Computed values

With r²SCAN, we obtain for SrGe3Si4 [R-3m] a ΔE_f of -0.18 eV atom⁻¹.
Calculations on In2GaAl2O6N [P63mc] with r²SCAN yield a ΔE_f of -2.21 eV atom⁻¹.